DFT results

According to PBEsol+SOC, C18H19F2FeN6O3S2 (space group Cc) has a net magnetization of 0.02 μB per atom. According to MS2, trigonal Ga₃Mn₂ (space group P3̄m1) (under biaxial strain of -2.4% in the (0001) plane) has a net magnetization of 0.69 μB per atom. According to DFT (r2SCAN), orthorhombic Cu₃AsTe₄ (space group Pmn2₁) has a volume of 26.4 A^3/atom. According to HSE06+BSE, tetragonal carbon diselenide (space group P4₂/mnm) has a binding energy of the first direct exciton of 2.228 eV and a photon energy of the first optically allowed exciton resonance of 2.620 eV. At the DFT (r2SCAN) level, Li7Nb12N24 (space group P-1) shows a θD from elastic constants of 434.4 K. At the HSE06+D3 level, monoclinic B₂S₂O₉ (space group C2) shows an electron effective mass m* of 0.60 m_0. According to MGGAC, orthorhombic W₃Ta₂N₅ (space group Amm2) (P = 10 GPa) has an electronic density of states near the Fermi level (within about 0.2 eV) of 0.365 states/eV per atom. According to vdW-DF3-opt2, cubic As₄GeS₈ (space group F4̄3m) (P = 4.5 GPa) has a volume of 20.7 A^3/atom. According to hybrid DFT (HSE06), monoclinic Hf₂UO₆ (space group C2/m) has a largest atomic spin magnetic moment of 1.990 Bohr magnetons. According to DFT (PBEsol), monoclinic Bi₃Mn₄ (space group C2/m) has an average distance from the Bi site to its first coordination shell of 2.825 Å. According to DFT (r2SCAN), hexagonal Al₃Co₂Ce (space group P6/mmm) (remark: doubtful) has a net magnetization of 0.24 μB per atom. According to DFT (PBEsol), hexagonal ordered Cd₀.₅Zn₀.₅S₀.₅Se₀.₅ (space group P6₃mc) has a median ħω of optical transitions of 5.278 eV. According to HISS, hexagonal AlCoMg₂ (space group P6₃/mmc) has a volume of 16.2 A^3/atom. According to hybrid DFT (HSE06), orthorhombic CoFeO₄ (space group Imm2) (remark: doubtful) has a calculated bandgap of 0.88 eV. According to PET-OMat-S (machine-learned potential), PdCuSn6 (space group P-1) has a G_VRH of 12.96 GPa, a modulus of elasticity (Hill average) of 36.03 GPa, a Poisson's ratio (Voigt–Reuss–Hill average) of 0.390, a longitudinal sound velocity vl (polycrystalline) of 3.099 km s⁻¹, a transverse sound velocity vt of the polycrystalline aggregate of 1.316 km s⁻¹ and a θD from elastic constants of 152.6 K. At the hybrid DFT (HSE06) level, orthorhombic Ga₄Mn₂Hf (space group Immm) shows a calculated bandgap of 0.00 eV. According to PET-MAD-S 1.6 (machine-learned potential), tetragonal ZrMgN₂ (space group I4₁/amd) has an elastic modulus C44 of 155.4 GPa, a Poisson's ratio (Voigt–Reuss–Hill average) of 0.196, a longitudinal sound velocity vl (polycrystalline) of 8.496 km s⁻¹, a transverse sound velocity vt of the polycrystalline aggregate of 5.223 km s⁻¹ and a θD from elastic constants of 761.7 K. According to DFT (LDA), tetragonal Au₃ZrSr₂Sb₄ (space group P4̄m2) has a volume of 25.2 A^3/atom. At the SCAN level, ZrTe (space group P-6m2) shows a ΔHf of -1.01 eV atom⁻¹. According to r²SCAN+D3(BJ), trigonal Al₂Cd₂Te₄Se (space group P3̄m1) has an electron effective mass m* of 0.32 m_0. At the vdW-DF3-opt1 level, trigonal WMo₂Si₃C₆ (space group P3m1) shows a volume of 11.5 A^3/atom. At the CHGNet 0.3.0 (machine-learned potential) level, orthorhombic Fe₂SbO (space group Imma) shows a lowest Γ-point phonon frequency excluding acoustic modes (imaginary reported as negative) of -144.7 cm^-1. According to hybrid DFT (HSE06), tetragonal Ga₃PAs₂ (space group I4̄m2) has a calculated lowest direct bandgap of 1.755 eV. According to hybrid DFT (HSE06), K2CN2 (space group C2/m) has a volume of 18.3 A^3/atom. According to DFT (r2SCAN), tetragonal Au₂Hf (space group I4/mmm) (P = 3 GPa) has a volume of 18.0 A^3/atom. According to hybrid DFT (HSE06), monoclinic BiAgCuF₈ (space group Cm) ([100] axis strained by -2.25%, remaining dimensions unchanged) has a net magnetization of 0.09 μB per atom. At the DFT (r2SCAN) level, Cu3AsCl3 (space group Pm) shows a ΔHf of -0.45 eV atom⁻¹. According to DFT (LDA), WC-type molybdenum monocarbide has a B0 of 393 GPa. According to CHGNet 0.3.0 (machine-learned potential), VPd5Te (space group P4/mmm) (-0.75% uniaxial strain along [001]) has a volume of 17.2 A^3/atom. At the OFR2 level, hexagonal Bi₃Se₃O (space group P6₃/m) (remark: doubtful: it includes the strain energy of another functional's geometry) shows a ΔHf of -0.51 eV atom⁻¹. At the SCAN+rVV10 level, Sc2Se2Te (space group Immm) (-0.5% biaxial strain in the (001) plane) shows a volume of 26.6 A^3/atom. According to DFT (PBEsol), orthorhombic MoW₂Ta₃ (space group Cmmm) (under biaxial strain of +1% in the (100) plane) has an electronic density of states near the Fermi level (within about 0.4 eV) of 0.740 states/eV per atom and a direction-averaged in-plane stress σip (positive for tension) of 3.062 GPa.